Compound, System, Theory, Remark, Result
amorphous SiO2 with 4.1 OH per nm², "band of the O-H stretch of hydrogen-bonded OH bonded to Si (the 3rd highest in wavenumber of 3 such; one mode per cell) at the reacting site after the step O-H* + SiMe3(NEt2) → O-SiMe2(NEt2)* + CH4, 1.5 nm² cell", rev-vdW-DF2, "not checked against measurements; one small patch, and a learned potential made the glass; the product may have lower forms", "integrated IR absorption intensity per cell, polarised along the surface normal 240 km/mol"
Si, "W(Si), net charge -1, 1 unpaired e⁻, 1E20 defects/cc, temperature 300 K, relaxation-time approx., free-carrier scattering omitted", r2SCAN + T-matrix and Boltzmann transport, this method missed its lab check on dopants that give free carriers; leaves out scattering by the defect's spin or reorientation; sensitive to a small gap between the defect's levels, phonon frequency at 50% thermal conductivity accumulation 3.1 THz; phonon mean free path Λ corresponding to a normalized cumulative thermal conductivity of 50% 84 nm
isolated Pt adatom at the A-type step (square microfacet) of Rh(111), -, transition-state theory on PBEsol, the same calculation in r2SCAN+rVV10 missed its lab check on barriers, Γ_hop per path on the terrace at 25 °C 1.1e+09 s⁻¹; Γ_hop per path on the terrace at 100 °C 4.7e+09 s⁻¹; Γ_hop per path on the terrace at 250 °C 2.4e+10 s⁻¹; Γ_hop per path on the terrace at 400 °C 6.1e+10 s⁻¹
reduced-density amorphous InGaZnO₄ (ρ = 5.24 g cm⁻³), "Ga atom (bonded to 4 O; 3.85 Å from the defect) at an O vacancy with one H 2.3 Å away (charge +1; as H on metal; the missing O was bonded to 1 In, 1 Ga and 1 Zn; the metals nearest to the vacant site are In at 2.1 Å, Zn at 2.4 Å, Ga at 3.3 Å, In at 3.5 Å and Zn at 3.7 Å)", DFT-r2SCAN, "not checked against measurements; a learned potential made the glass; includes a lasting rearrangement of the glass; without the cell's charged background, about 0.2 eV higher per unit of positive charge; with the core hole its sign may differ", "Ga 1s XPS binding energy shift (initial-state approximation) referenced to the mean of all Ga sites in the defect-free film 0.22 eV; Ga 1s BE shift (initial state only, same atom, defective minus pristine) 0.10 eV"